Simulation summary

initially bare ZrN(100), after adsorbing 7.2 I per nm², 0.84 nm² cell
functional: r²SCAN+rVV10
work function Φ: 5.04 eV
Δφ vs. the unmodified surface: 2.76 eV

gaseous Mn(NH2)(CO)3, name: amidotricarbonylmanganese
functional: G0W0@ωB97X-D3(BJ)//ωB97X-D3(BJ)
remark: not checked against measurements
electron binding energy of occupied level 1, numbered downward from the highest with degenerate levels taken together: 8.3 eV
electron binding energy of occupied level 2, numbered downward from the highest with degenerate levels taken together: 8.7 eV
electron binding energy of occupied level 3, numbered downward from the highest with degenerate levels taken together: 8.7 eV
electron binding energy of occupied level 4, numbered downward from the highest with degenerate levels taken together: 9.7 eV
electron binding energy of occupied level 5, numbered downward from the highest with degenerate levels taken together: 13.1 eV
electron binding energy of occupied level 6, numbered downward from the highest with degenerate levels taken together: 14.6 eV